amorphous Al2O3 with 7.2 OH/nm², GaCl3 adsorbed, surface cell area 1.11 nm² by rev-vdW-DF2//r²SCAN+rVV10 (remark: not checked against measurements; includes a surface proton's move; one patch of a glass that a learned potential made; the slab has a lower form) => energy of molecular adsorption, with negative values meaning bound -1.87 eV
wurtzite GaN, (O_N–v_Ga) defect complex, charge +1, spin 3/2, about Cs symmetry, nucleus: N with 3 Ga at 1.93 to 1.94 Å, with the most spin, mean of 3 alike by r²SCAN on HSE06 geometries (remark: a state with opposed spins is lower; the ground state is unsure; in a test radical the isotropic part was over 25% off the all-electron value) => ¹⁴N isotropic hyperfine coupling constant 19.9 MHz, axial part b of the ¹⁴N hyperfine interaction (A∥ = a_iso + 2b) 12.8 MHz
S adsorbed on clean Cu(111), coverage 6.1 nm⁻², removal of one surface atom as Cu(g), 0.66 nm² supercell by r²SCAN+rVV10 (remark: not checked against measurements; an upper bound) => E_removal (easiest site found, any ligands from the surface) 4.69 eV
polar orthorhombic (Pca21) HfO2 with Al on 6.25% of the cation sites and compensating vacancies on 1.56% of the O sites, polar-phase (001) in-plane lattice, ε_∥ = 0%, this phase in its lowest-energy epitaxial orientation, single quasirandom Hf30Al2O63 supercell by r²SCAN (remark: not checked against measurements) => ΔE vs. polar Pca21 film 0.0 meV per formula unit
gaseous MoCp2Cl, name: chlorobis(cyclopentadienyl)molybdenum by r²SCAN-D4//ωB97X-D3(BJ) (remark: not checked against measurements) => IE_v 6.23 eV, vertical first electron affinity 0.62 eV, adiabatic electron affinity E_ea 1.04 eV, vertical detachment energy of the anion 1.30 eV
loss of F⁻ from MoF(OH) on gas-phase electron attachment to leave neutral Mo(OH) by PBE0-D3(BJ)//ωB97X-D3(BJ) (remark: not checked against measurements) => thermochemical reaction threshold ΔE(0 K) 2.05 eV
gas-phase reaction TeH(NCO) → Te + HNCO by PBE0-D3(BJ) => magnitude of the imaginary vibrational frequency at the first-order saddle point 1382 cm⁻¹, internuclear distance of the partially broken Te-H bond in the activated complex 1.797 angstrom, internuclear distance of the partially broken Te-N bond in the activated complex 2.190 angstrom, N···H separation in the TS structure for the nascent bond 1.367 angstrom
Pt2Si (space group I4/mmm, tetragonal), (301)-oriented surface, outer planes as cut: Pt/Pt/Si/Pt at depths of 0.0/0.6/1.0/1.3 Å, axes: 4.0 × 4.0 × 6.0 Å by r²SCAN+rVV10//rev-vdW-DF2 (remark: not checked against measurements) => surface energy σ (at mid-range chemical potentials) 2.46 J/m^2
amorphous In-Ga-Zn-O (In:Ga:Zn = 3:1:2), O atom (bonded to 2 In and 1 Ga; 3.07 Å from the defect) at interstitial H (charge -1; as a hydroxyl; nearest metals In at 2.6 Å, In at 2.7 Å, In at 3.0 Å, In at 3.0 Å and In at 3.1 Å) by HSE06 on r²SCAN geometries (remark: such values missed their lab check; a learned potential made the glass; the structure isn't a minimum in HSE06; it may ionize in a larger cell; metals trap two of the electrons, and in HSE06 such forms are almost never as stable as charge +1; includes a lasting rearrangement of the glass) => C_Q (e²qQ/h) of ¹⁷O 6.13 MHz
an O vacancy in amorphous In-Ga oxide (In:Ga = 1:2), mean over 6 sites with 3 Ga around the O site, Fermi level at the conduction band minimum, against ½O2 by HSE06 (remark: a learned potential made the glass; not checked against measurements) => ΔE_f (charge +2) 3.68 eV
the gas-phase dissociative electron attachment e⁻ + Co(CO)(NO)(CNMe) → Co(CO)(NO)⁻ + CNMe, CNMe: methyl isocyanide by PBE0-D3(BJ)//ωB97X-D3(BJ) (remark: not checked against measurements) => thermochemical reaction threshold ΔE(0 K) 0.11 eV
ZnF* + H* → Zn* + HF* on the Ru(0001) surface by harmonic transition-state theory on RPBE//rev-vdW-DF2 (remark: the saddle is only one stage's, and another may be higher; DFT didn't follow the whole path) => log10 of the forward reaction rate per site in s⁻¹ at unit coverages and 200 °C 0.7, log10 of the forward reaction rate per site in s⁻¹ at unit coverages and 300 °C 2.8, log10 of the forward reaction rate per site in s⁻¹ at unit coverages and 400 °C 4.4, log10(k_rev/s⁻¹) at 300 °C, per site at unit coverages 11.8
amorphous Si3N4 surface with 4.3 NH2 nm⁻² and 4.3 NH nm⁻², reaction [C2H3O2]* + Hf(NEtMe)4 → NEtMe* + [C2H3O2]Hf(NEtMe)3 (Hf(NEtMe)4 = tetrakis(ethylmethylamido)hafnium) at a full inhibitor layer of acetic acid (bound by AcOH + NH2* → C2H3O2* + NH3; 4.3 per nm²), 1.16 nm² periodic slab, gas held at 10 Pa by transition-state theory on r²SCAN+rVV10 (remark: not checked against measurements; crowded by its periodic images; from a constrained structure, not a true saddle; its edge-sharing tetrahedra may be unusually reactive; one patch of a glass that a learned potential made; the slab has a lower form; with estimated vibrations) => base-10 logarithm of the Arrhenius A factor for reaction from the adsorbed precursor state in s⁻¹ at 250 °C 9.9, log10(k/s⁻¹) from the adsorbed state at 250 °C -16.0
SiO2 on the polar faces of 4H-SiC, Si dangling bond (backed by three C) with added F (charge 0; 0.1 Å into the 4H-SiC from the interface at the Si face (0001) of 4H-SiC; nearest its centre are F at 0.8 Å, Si at 0.8 Å and C at 2.1 Å) in a stack by PBEsol on HSE06 geometries (remark: atoms' shifts narrowly missed their lab check; one small model of the interface) => initial-state Si 2p binding energy shift due to the defect, for a single atom 0.8 Å from the defect centre 0.79 eV, initial-state C 1s binding energy shift due to the defect, for a single atom 2.1 Å from the defect centre -0.02 eV, initial-state C 1s binding energy shift due to the defect, for a single atom 2.2 Å from the defect centre 0.03 eV, initial-state C 1s binding energy shift due to the defect, for a single atom 2.3 Å from the defect centre 0.09 eV, defect-induced initial-state O 1s binding-energy shift for one atom 2.9 Å from the defect center (lower-valued of 2 site types at that distance) -0.27 eV, mean initial-state O 1s core-electron binding energy shift (ΔCEBE) induced by the defect on 2 atoms lying 2.9 Å from its centre, the higher in value of 2 classes at that radius -0.07 eV
loss of one H atom from adsorbed AlH3 to the Al/Sc-terminated Al3Sc(111) surface, leaving AlH2* and H* by r²SCAN+rVV10//rev-vdW-DF2 (remark: the same calculation in rev-vdW-DF2 missed its lab check) => transition-state energy relative to the adsorbed reactant 0.00 eV, transition-state energy relative to the gas-phase reactant -2.12 eV
amorphous In-Ga-Zn-O (In:Ga:Zn = 2:1:1), In atom (neighbours O at 2.07, 2.10, 2.15, 2.19 and 2.40 Å; nearest metal Zn at 3.31 Å; 3.0 Å from the defect) at interstitial H (charge +1; as a hydroxyl; nearest metals Zn at 2.3 Å, Zn at 2.3 Å, In at 2.6 Å, Ga at 2.8 Å and In at 3.0 Å) by HSE06 on r²SCAN geometries (remark: such values missed their lab check, which had only other elements; a learned potential made the glass) => ¹¹⁵In quadrupolar coupling constant C_Q 384 MHz, electric-field-gradient (EFG) asymmetry η 0.84
amorphous In-Ga-Zn oxide (In:Ga:Zn = 4:2:3), In atom (bonded to 5 O; 2.58 Å from the defect) at interstitial H (charge +1; as a hydroxyl; nearest metals In at 2.6 Å, In at 2.6 Å, In at 2.7 Å, Ga at 2.8 Å and In at 3.0 Å) by r²SCAN (remark: not checked against measurements; a learned potential made the glass; without the cell's charged background, about 0.2 eV higher per unit of positive charge; with the core hole its sign may differ) => In 1s binding energy shift without final-state effects, relative to the In average in the defect-free film 0.31 eV, In 1s BE shift (initial state only, same atom, defective minus pristine) 0.40 eV
Si2H6(ads) → 2 SiH3(ads) on Mo(110) with 10.7 preadsorbed Si atoms per nm², supercell area of 1.12 nm² by optB88-vdW//rev-vdW-DF2 (remark: the same calculation in rev-vdW-DF2 missed its lab check on clean surfaces' barriers) => transition-state energy relative to the adsorbed reactant 0.78 eV, E_a of the reverse step, with the products adsorbed apart as the reference 1.99 eV, transition-state energy relative to the gas-phase reactant 0.31 eV
fluorosilicate glass (SiOF) with 7% F (modelled as Si36F8O68), one H2O molecule, at one cell's lowest site, centred 3.23 Å from the nearest atom of the undisturbed glass, closest contact H to F 2.33 Å by rev-vdW-DF2 on r²SCAN+rVV10 geometries (remark: not checked against measurements; the glass is a bond-switching model) => gas insertion energy E_ins (w.r.t. the free gas, negative for binding) -0.54 eV
2H-WS2 (space group P63/mmc, hexagonal), N_S center, 2H polytype, experimental lattice constants, charge state -1 by r²SCAN => W Bader charge averaged over 3 atoms located 2.0 Å from the center of the defect 1.52 e, Bader charge of one S atom 2.8 Å from the defect center -0.68 e, S Bader charge averaged over 6 atoms located 3.1 Å from the center of the defect -0.70 e, W Bader charge averaged over 3 atoms located 3.8 Å from the center of the defect 1.37 e, S Bader charge averaged over 2 atoms located 4.0 Å from the center of the defect -0.68 e
wurtzite AlN with Sc on 33.3% of the cation sites, with the dopants filling whole columns along c, stress-free, Al32Sc16N48 cell by r²SCAN+rVV10 => basal-plane static dielectric constant at fixed strain 9.47, ε_∥(0) for E ∥ c at fixed strain 12.58
amorphous In-Ga-Zn-O (In:Ga:Zn = 1:4:1), Ga atom (bonded to 4 O; 2.42 Å from the defect) at interstitial H (charge -1; as a hydroxyl; nearest metals Ga at 2.4 Å, Ga at 2.5 Å, In at 2.6 Å, Ga at 2.7 Å and In at 2.9 Å) by LAK on r²SCAN geometries (remark: such values missed their lab check; a learned potential made the glass; metals trap two of the electrons, and in HSE06 such forms are almost never as stable as charge +1; includes a lasting rearrangement of the glass) => C_Q(⁷¹Ga) 11.3 MHz
InGaZnO4 (amorphous, OH-terminated, rearranged) with F substituted for OH at an areal density of 1.7 nm⁻², reaction OH(surface) + 1/2 F2(g) → F(surface) + 1/2 O2(g) + 1/2 H2(g), 1.16 nm² supercell by rev-vdW-DF2//r²SCAN+rVV10 (remark: not checked against measurements; one patch of a glass that a learned potential made) => coverage-averaged reaction energy, 0 → this coverage -0.65 eV
gaseous Cu(PMe3)⁻, singlet, in loosely held pieces, anion of: (trimethylphosphine)copper by ωB97X-D3(BJ) => Hirshfeld charge on Cu -0.82 e
gaseous Ru(CO)(PF3), name: carbonyl(trifluorophosphine)ruthenium by ωB97M-V//ωB97X-D3(BJ) (remark: a ground state's spin is unsure) => cation relaxation energy (E_relaxed − E_neutral geometry) -0.37 eV, energy change on structural relaxation of the anion after vertical electron attachment -0.53 eV
H transfer from adsorbed Si3H8 to the Ni/Si-terminated NiSi(010) surface (unit cell with b < a < c) to give SiH3SiH2SiH2* and H* by rev-vdW-DF2 (remark: this method missed its lab check; an adsorbate has partly split; the barrier may be too low, as DFT didn't follow the whole path) => transition-state energy relative to the adsorbed reactant 0.28 eV
electron-attachment-induced fragmentation of vapor-phase TeH(SiH3) into Te(SiH3)⁻ and neutral H by B2GP-PLYP-D3(BJ)//ωB97X-D3(BJ) (remark: not checked against measurements) => thermochemical reaction threshold ΔE(0 K) 0.32 eV
cyclo[CH2CHCHCHCHCH] adsorbed on Mo/N-terminated β-Mo2N(001) by r²SCAN+rVV10//rev-vdW-DF2 (remark: the same calculation in rev-vdW-DF2 missed its lab check) => energy of formation from CH4(g) and H2(g) 4.60 eV
SiHCl adsorbed on the Si-terminated (10-11) surface of hexagonal MoSi2 by rev-vdW-DF2 (remark: this method missed its lab check) => formation energy E_f with respect to gaseous SiH4, HCl and H2 -1.70 eV
free-standing (100)-cut membrane of rutile-structured TiO2 (P42/mnm) comprising 6 cationic layers, 2×2 supercell, 3 HCl adsorbed on each surface per 54 Å² cell by r²SCAN on r²SCAN+rVV10 geometries (remark: not checked against measurements; these methods wrongly put other TiO2 phases below rutile) => energy above the bulk rutile polymorph (P42/mnm) plus free HCl at 0 K 59.5 meV per cation
B1 MgO, Sr_Mg center, electrically neutral by HSE06 (partly with r²SCAN force constants) + T-matrix (remark: not checked against measurements) => resonant frequency of phonon–defect scattering 4.9 THz
interstitial hydrogen in amorphous indium gallium zinc oxide (In:Ga:Zn = 3:2:1), mean value over the sites by HSE06 (relaxed in HSE06) (remark: a learned potential made the glass; not checked against measurements; some of its traps are shallow in r2SCAN, and may ionise in a larger cell) => E_rel of OH next to two trapped electrons (charge -1, hydride taken as zero) -0.48 eV